| compound | space group | functional | remark | magnetization M [μB per atom] |
|---|---|---|---|---|
| Rb2Hg2InPb | C2/m | r²SCAN | - | 0.0 |
| ErPtIn | P-62m | GGA-PBE | 4f moments left out | 0.0 |
| Ge3Li2Zn | P3m1, No. 156 | r²SCAN | - | 0.0 |
| NbO6TlW | Ima2, No. 46 | r²SCAN | - | 0.0 |
| H6InK2Na | Fm-3m, No. 225 | r²SCANh | - | 0.0 |
| AgLu2NbO6 | Pnnm, No. 58 | r²SCAN | - | 0.0 |
| Al3Ge2NiY3 | P-62m, No. 189 | r²SCAN | - | 0.0 |
| Cs3NbPb2Sn3 | Cmcm, No. 63 | GGA-PBE | - | 0.0 |